First-principles data

| formula | space group | case | experiment | functional | remark | electron affinity χ [eV] |
|---|---|---|---|---|---|---|
| Pt3HfS3Se5 | Pm | two-dimensional crystal, 1-layer | - | DFT-HSE06 | doubtful | 4.5 |
| Ge2Sb2S5 | P-3m1 | two-dimensional crystal, N = 2 layers | - | DFT-PBE | - | 4.9 |
| w-BN | P63mc | (11-20) surface, 7.6 Å film | BN (cubic, F-43m): electron affinity -0.3 eV | DFT-PBEsol | - | 2.8 |
| silver monochloride(10-10) | P6_3mc | film thickness 14.6 Å | AgCl (Fm-3m): electron affinity 3 eV | DFT-PBEsol | - | 5.0 |
| ordered RbBr0.5I0.5(110) | P4/mmm | film thickness 17.7 Å | - | HSE06@PBE | - | 1.4 |
| BiSbS3 | - | two-dimensional crystal | - | DFT-r2SCAN | - | 5.0 |
| ScTaO4 | P-1 | (010) surface, 5.1 Å film | - | DFT-r2SCAN | - | 0.9 |
| InCsTe3(010) | P2_1/c | film thickness 19.9 Å | - | DFT-PBE | - | 3.1 |
| rhombohedral tetraaluminium tricarbide(10-11) | R-3m | film thickness 5.8 Å | - | DFT-PBE | - | 2.6 |
| M-type lutetium orthotantalate(010) | C2/c | film thickness 5.4 Å | - | DFT-PBE | - | 3.2 |
| orthorhombic magnesium silicon nitride(010) | - | film thickness 16.2 Å | - | HSE06@PBE | - | 2.1 |
| SrCaTi2O6 | I-42m | (100) surface, 8.1 Å film | - | DFT-PBE | - | 3.5 |
| BaSeS(010) | Cc | film thickness 9.9 Å | - | DFT-PBEsol | - | 3.2 |
| ordered Mg0.25Zn0.75O(11-20) | P3m1 | film thickness 6.5 Å | - | DFT-PBEsol | - | 4.2 |
| CdZnO2 | R3m | (11-20) surface, 6.9 Å film | - | PBEsol+D3 | - | 4.5 |
| ordered Mg0.2Zn0.8S(100) | Imm2 | film thickness 7.6 Å | - | DFT-r2SCAN | - | 3.2 |
| SnSiO4 | Pc | (010) surface, 10.7 Å film | - | DFT-PBEsol | - | 5.3 |
| MgZnO2 | P3m1 | (11-20) surface, 8.2 Å film | - | HSE06@PBE | - | 3.3 |
| Pt2SSe3 | - | sheet | - | HSE03 | doubtful | 4.4 |
| HfSnO4 | I41/amd | (110) surface, 9.6 Å film | - | DFT-PBE | - | 5.2 |
| tolbachite (CuCl2) | C2/m | sheet, 2 layers | - | PBE0 | - | 5.2 |
| zinc-blende gallium monophosphide(110) | - | film thickness 5.8 Å | electron affinity 3.45 eV (single crystal, (110) face, cleaved surface, approximate preliminary value, photoemission) | DFT-PBEsol | - | 5.1 |
| BiCoTi(110) | F-43m | film thickness 4.2 Å | - | LAK | - | 3.8 |
| diantimony triselenide | Pnma | two-dimensional crystal, N = 4 layers | Sb2Se3 (Pnma): electron affinity 4.15 eV | DFT (LDA) | - | 4.6 |
| β-CdH2O2 | - | two-dimensional crystal, N = 3 layers | - | HSE06@PBE | - | 2.0 |
| ordered Sc0.6Al0.4N(100) | C2/m | film thickness 3.5 Å | - | DFT-r2SCAN | - | 3.7 |
| ordered Si0.25Ge0.75(11-20) | P3m1 | hydrogen-terminated film, 4.0 Å thick | - | DFT-PBEsol | - | 2.6 |
| CuBaP(11-20) | P6_3/mmc | film thickness 8.2 Å | - | DFT-PBE | - | 2.1 |
| AlBN2(11-20) | R3m | film thickness 5.7 Å | - | DFT-PBEsol | - | 2.7 |
| ilmenite-type magnesium metagermanate(0001) | R-3 | film thickness 9.2 Å | - | DFT-PBEsol | - | 2.0 |
| zinc-blende indium monoantimonide(110) | F-43m | film thickness 11.5 Å | electron affinity 4.59 eV (single crystal, (110) face, photoelectric threshold minus gap) | DFT-PBEsol | - | 4.0 |
| lutetium(III) fluoride(11-20) | P-3m1 | film thickness 3.9 Å | - | DFT-PBEsol | - | 2.2 |